First-principles data

C₇H₇BF₃KO in Pca2₁, No. 29 by r2SCAN+rVV10 shifted to the HSE06 gap -> refractive index na at 589 nm 1.60, b-axis refractive index at 589 nm 1.71, index of refraction for c-polarized light (589 nm) 1.59
LiPuBr₆ in C2/m, No. 12 by r2SCAN+rVV10 shifted to the HSE06 gap -> RI at 589 nm (23° from the c axis) 1.95, n (λ = 589 nm, E at 28° to b) 2.28, n (λ = 589 nm, E at 43° to a) 2.35
K₂Mn₃S₄ in P2/c, No. 13 by r2SCAN shifted to the HSE06 gap -> index of refraction for 589 nm light polarized perpendicular to the bc-plane 2.11, index of refraction for c-polarized light (589 nm) 2.22, b-axis refractive index at 589 nm 2.24
Li₂TaO₃ in Fddd, No. 70 by r2SCAN shifted to the HSE06 gap -> refractive index na at 589 nm 2.23, b-axis refractive index at 589 nm 2.75, index of refraction for c-polarized light (589 nm) 2.97
C20H26Cl4F2N8P4 in P-1 by r2SCAN+rVV10 shifted to the HSE06 gap -> n (λ = 589 nm, E at 49° to b) 1.66, n (λ = 589 nm, E at 43° to b) 1.79, RI at 589 nm (19° from the c axis) 1.82
BaAuSF in Cmme, No. 67 by r2SCAN shifted to the HSE06 gap -> refractive index na at 589 nm 2.69, b-axis refractive index at 589 nm 2.43, index of refraction for c-polarized light (589 nm) 2.37
SrGeO₄H₂ in I4̄2d, No. 122 by r2SCAN shifted to the HSE06 gap -> ordinary index no at 589 nm (E ⊥ c) 1.72, index of refraction for c-polarized light (589 nm) 1.68
IrBiP in P2₁/c, No. 14 by r2SCAN shifted to the HSE06 gap -> b-axis refractive index at 589 nm 4.17, n (λ = 589 nm, E at 55° to a) 4.99, RI at 589 nm (33° from the c axis) 5.12
PbV₂(P₂O₇)₂ in P1̄, No. 2 by r2SCAN+U shifted to the HSE06 gap -> n (λ = 589 nm, E at 41° to b) 1.75, n (λ = 589 nm, E at 51° to a) 1.79, RI at 589 nm (43° from the c axis) 1.82
InUI₆ in R3̄, No. 148 by r2SCAN+U shifted to the HSE06 gap -> ordinary index no at 589 nm (E ⊥ c) 2.43, index of refraction for c-polarized light (589 nm) 2.47
Li2PdI6 in P-31m by r2SCAN shifted to the HSE06 gap+SOC -> ordinary index no at 589 nm (E ⊥ c) 2.64, index of refraction for c-polarized light (589 nm) 2.76
K₂PbCu(NO₂)₆ in Fmmm, No. 69 by r2SCAN shifted to the HSE06 gap -> refractive index na at 589 nm 1.98, b-axis refractive index at 589 nm 2.00, index of refraction for c-polarized light (589 nm) 1.77 [lab value: K2PbCu(NO2)6 (Fm-3): refractive index = 1.8 (at 589 nm)]
YbCO₃ in Pmmn, No. 59 by r2SCAN shifted to the HSE06 gap -> refractive index na at 589 nm 1.96, b-axis refractive index at 589 nm 2.10, index of refraction for c-polarized light (589 nm) 2.09
K₃YPu₂O₉ in P3̄m1, No. 164 by r2SCAN shifted to the HSE06 gap -> ordinary index no at 589 nm (E ⊥ c) 2.26, index of refraction for c-polarized light (589 nm) 2.29
C₂₄H₁₆N₈O₁₂ in P1̄, No. 2 by r2SCAN+rVV10 shifted to the HSE06 gap -> n (λ = 589 nm, E at 48° to a) 1.48, RI at 589 nm (11° from the c axis) 2.00, n (λ = 589 nm, E at 43° to a) 2.14
CaCuP₂O₇ in P2₁/c, No. 14 by r2SCAN shifted to the HSE06 gap -> refractive index n for 589 nm light polarised nearly normal to the b–c plane 1.64, b-axis refractive index at 589 nm 1.68, RI at 589 nm (8° from the c axis) 1.69